Computed values

| compound | theory | remark | Em of the Nb self-interstitial along [1-20] [eV] |
|---|---|---|---|
| Nb self-diffusion along the Σ5 (210)[001] symmetric tilt grain boundary in bcc Nb | r2SCAN meta-GGA | this method missed its lab check; may depend on the cell's width | 1.73 |